Computed values

According to r2SCAN+rVV10, a (100) slab of HfSeI (space group P4₂/mmc, no. 131) has a surface energy of 0.41 J/m2.

According to r2SCAN+rVV10, a neutral Ag vacancy in Ag2MgSiTe4 (space group I-42m) has a change of the net moment by a vacancy of 0.00 μB.

At the r²SCAN level, AgTe5 (space group Cmcm) shows a calculated band gap of 0.00 eV.

According to GGA-PBEsol, Ga₈TlPd₁₆Zr₇ (space group Fm-3m, no. 225) has a formation energy of -0.69 eV/atom.

At the r²SCAN level, SnCoRh₂ (space group I4/mmm, no. 139) shows a density of 10.83 g/cm³, an energy above competing phases of 15 meV/atom, a cohesive energy of 4.98 eV/atom and a states at Fermi level of 0.35 per eV per atom.

According to DD-r2SCANH with spin-orbit coupling, Zn4O3S (space group I-42m) has an excess of the least direct gap over the band gap by DD-r2SCANH of 0.00 eV.

According to HSE, AlCa₂O₃Cl (space group P4/nmm, no. 129) has a magnetic moment of 0.00 μB/atom.

At the r²SCAN level, Al₈Co₂Mn (space group Cmmm, no. 65) (nonmagnetic calculation) shows a formation energy of -0.12 eV/atom.

At the HSE level, Cs₈Mg₄MoO₄(SeO₄)₇·24H₂O (space group P1, no. 1) shows a calculated band gap with spin-orbit coupling of 6.23 eV.

According to derived from a search for surface states (r2SCAN), ilmenite SnZnO₃ has a share of the crystal's semilocal gap that the face keeps of 100 %.

According to r²SCAN, UAgF₆ (space group P4₂/mcm, no. 132) has a density of 5.99 g/cm³, an energy above competing phases of -55 meV/atom and a cohesive energy of 4.88 eV/atom.

According to r2SCAN+rVV10, Mg3HgTe4 (space group R3m) has a formation energy of -0.81 eV/atom.

According to r2SCAN+rVV10, the neutral V_Te defect in Zn₂GeTe₄ (space group I-4, no. 82) has a change of the net moment by a vacancy of 0.00 μB.

According to r²SCAN, PbNiCe (space group F-43m, no. 216) has a shear modulus of 44 GPa and a Young's modulus of 112 GPa.

According to r²SCAN, Pd2AgAl (space group P4/mmm) has a magnetic moment of 0.00 μB/atom.

According to r²SCAN, Fe₆Ge₂B (space group P-62m, no. 189) has a formation energy of -0.10 eV/atom.